Simulation summary

Crystal; System; Method; Remark; Result
Al(N(CH3)2)(CH3)2 adsorbed on Mo(321); -; rev-vdW-DF2; some starts fell apart, so it may be short-lived; "change in zero-point vibrational energy (ZPVE) upon adsorption 0 eV; adsorbate net charge from Bader charge analysis -0.27 e; adsorption-induced work function change at a coverage of one adsorbate per 1.11 nm² -0.55 eV; top harmonic vibrational frequency of the adsorbed species 2989 cm⁻¹"
gaseous PMe2(NHMe); name: dimethyl(methylamino)phosphine; CCSD(T)//ωB97X-D3(BJ); not checked against measurements; "vertical ionisation energy (VIE) 8.60 eV; AIE 7.38 eV"